K<sub>2</sub>ZnCr<sub>2</sub>O<sub>8</sub>·2H<sub>2</sub>O in C2/c; r²SCAN; G-modulus 18.9 GPa; modulus of elasticity in tension 48.4 GPa; Poisson ratio 0.28; theoretical density 2.96 g/cm^3; bulk modulus 31.4 GPa; Ranganathan–Ostoja-Starzewski anisotropy index 1.2
FeHf<sub>2</sub>Mn in Fm-3m; r²SCAN; Hf–Fe nearest-neighbor distance 2.81 Å; Hf–Mn nearest-neighbor distance 2.81 Å
Au<sub>6</sub>HfTi in Pmm2; r²SCAN; local magnetic moment on Ti 0.37 Bohr magnetons
InNi<sub>4</sub>Y in Cmmm; r²SCAN; mean atomic volume 15 Å³ per atom
Gd<sub>2</sub>Ir<sub>2</sub>Mg<sub>3</sub>RhY in Amm2; r²SCAN; modulus of the Gd atomic spin moment with SO coupling 7.07 Bohr magnetons
SrMnPF in P4/nmm; r²SCAN; hydrostatic pressure coefficient of the energy gap -28.6 meV/GPa; calculated band gap volume deformation potential 1.78 eV; calculated direct-gap volume deformation potential a<sub>V</sub> 1.56 eV; log-log slope of magnetic moment versus volume 0.42; bulk modulus 62.2 GPa
SrMg2Rh2B in P4/mmm; r²SCAN; ε<sub>2</sub>^inter(0.5 eV) 16; ε<sub>2</sub>^inter(0.75 eV) 16; ε<sub>2</sub>^inter(1 eV) 21; ε<sub>2</sub>^inter(1.25 eV) 15; ε<sub>2</sub>^inter(1.5 eV) 16; ε<sub>2</sub>^inter(2 eV) 9.9
AuGaMn<sub>2</sub> in P4/mmm; r²SCAN; G-modulus 49.4 GPa; modulus of elasticity in tension 128 GPa; Poisson ratio 0.30; theoretical density 10.1 g/cm^3; bulk modulus 106 GPa; Ranganathan–Ostoja-Starzewski anisotropy index 1.1
CaMg3GeN4 in Cm; r²SCAN; elastic tensor component C<sub>44</sub> 53.6 GPa; elastic tensor component C<sub>55</sub> 93.8 GPa; elastic tensor component C<sub>66</sub> 67.8 GPa; elastic tensor component C<sub>15</sub> 1.6 GPa; elastic tensor component C<sub>25</sub> -12.7 GPa; elastic tensor component C<sub>35</sub> -19.5 GPa
CdSe<sub>5</sub>Zn<sub>4</sub> in P3m1; r²SCAN shifted to the HSE06 gap; ordinary refractive index at 589 nm 2.66; real part of the refractive index for E ∥ c at 589 nm 2.72
NbRu<sub>6</sub>Zr<sub>5</sub> in Immm; r²SCAN; Zr 4d PDOS at E<sub>F</sub> (states/eV/Zr atom) 0.28; Nb 4d PDOS at E<sub>F</sub> (states/eV/Nb atom) 0.62; Ru 4d PDOS at E<sub>F</sub> (states/eV/Ru atom) 0.41
AmH<sub>3</sub>Pd in Pm-3m; r²SCAN; calculated band gap 0.0 eV
Au<sub>4</sub>LaY in P4/mmm; r²SCAN; hyperbolic spectral bandwidth Δ(ħω) 0.00 eV; average imaginary part of the interband relative permittivity (800–2500 nm) 21
NaTlPuF6 in P-31c; r²SCAN; modulus of the Pu atomic spin moment with SO coupling 3.36 Bohr magnetons; total spin magnetization with SOC 3.86 μB per formula unit
Cl<sub>8</sub>Pb<sub>2</sub>TlY in P2/m; r²SCAN+rVV10; mean atoms-in-molecules (AIM) charge on Tl 0.76 e; mean atoms-in-molecules (AIM) charge on Pb 1.37 e; mean atoms-in-molecules (AIM) charge on Y 2.19 e; mean atoms-in-molecules (AIM) charge on Cl -0.71 e
BFMg<sub>2</sub>O<sub>3</sub> in Pnma; r²SCAN+SOC; valence-band spin splitting 0.00 meV; valence-band spin-splitting coefficient α 0.00 eV Å; spin splitting Δ<sub>CB</sub> 0.00 meV; spin-splitting strength α in the conduction band 0.00 eV Å